We ran r2SCAN on Sn2ZrTiO6 (Pmm2) (remark: doubtful) and found that its hole mass (harmonic mean over directions) is 0.522 m_e.
We ran LDA on AlB3N4 (Imm2) (under 1.5 GPa pressure) (remark: doubtful) and found that its hole mass (harmonic mean over directions) is 1.107 m_e.